r2SCAN predicts that Sr3ZnTc2O9 (space group P-3m1) has an electron density of states mass of 4.9 m_e, an effective density of conduction states at 300 K of 2.7e+20 per cm³, a distance to the next conduction band of its spin of 0.01 eV, a hole mass of 2.7 m_e, a hole density of states mass of 8.2 m_e and an effective density of valence states at 300 K of 5.9e+20 per cm³.
r2SCAN predicts that KSr2Ta3O10 (space group P4/mmm) has an electron density of states mass of 0.88 m_e, an effective density of conduction states at 300 K of 2.1e+19 per cm³, a distance to the next conduction band of 0.69 eV, a hole mass of 3.4 m_e, a hole density of states mass of 8.4 m_e and an effective density of valence states at 300 K of 6.1e+20 per cm³.
r2SCAN+rVV10 gives Rb2Hg3Te2 (space group C2/m) an electron density of states mass of 0.31 m_e, an effective density of conduction states at 300 K of 4.3e+18 per cm³, a distance to the next conduction band of 1.28 eV, a hole mass of 1.4 m_e, a hole density of states mass of 3.0 m_e and an effective density of valence states at 300 K of 1.3e+20 per cm³.
r2SCAN+rVV10 gives Na3Pm2BiTe6 (space group C2/m) an electron density of states mass of 1.4 m_e, an effective density of conduction states at 300 K of 4.2e+19 per cm³, a distance to the next conduction band of 0.12 eV, a hole mass of 1.2 m_e, a hole density of states mass of 2.7 m_e and an effective density of valence states at 300 K of 1.1e+20 per cm³.
r2SCAN+rVV10 gives CsAuThTe3 (space group Cmcm) an electron density of states mass of 1.8 m_e, an effective density of conduction states at 300 K of 6.1e+19 per cm³, a distance to the next conduction band of 0.00 eV, a hole mass of 0.56 m_e, a hole density of states mass of 0.95 m_e and an effective density of valence states at 300 K of 2.3e+19 per cm³.
r2SCAN+U gives CsCuFeF6 (space group P1) an electron density of states mass of 19 m_e, an effective density of conduction states at 300 K of 2.1e+21 per cm³, a distance to the next conduction band of its spin of 0.33 eV, a hole mass of 24 m_e, a hole density of states mass of 12 m_e and an effective density of valence states at 300 K of 1.1e+21 per cm³.
r2SCAN predicts that Sr5(AsO4)3Cl (space group P63/m) has an electron density of states mass of 0.46 m_e, an effective density of conduction states at 300 K of 7.7e+18 per cm³, a distance to the next conduction band of 1.46 eV, a hole mass of 6.3 m_e, a hole density of states mass of 9.3 m_e and an effective density of valence states at 300 K of 7.2e+20 per cm³.
r2SCAN+rVV10 gives C12H30N4O4 (space group P-1) an electron density of states mass of 2.9 m_e, an effective density of conduction states at 300 K of 1.2e+20 per cm³, a distance to the next conduction band of 0.12 eV, a hole mass of 17 m_e, a hole density of states mass of 15 m_e and an effective density of valence states at 300 K of 1.4e+21 per cm³.